* Tl2Se [P-3m1]: r2SCAN lowest zone-center optical phonon frequency (negative if imaginary) 48.21 cm-1
* Pt5Ga [Cmmm]: HSE06 lowest zone-center optical phonon frequency (negative if imaginary) 86.79 cm-1